r2SCAN+rVV10 predicts that copper germanium telluride in Imm2, #44 has a work of adhesion to Zn(0001) (r2SCAN+rVV10) of 1.17 J m⁻².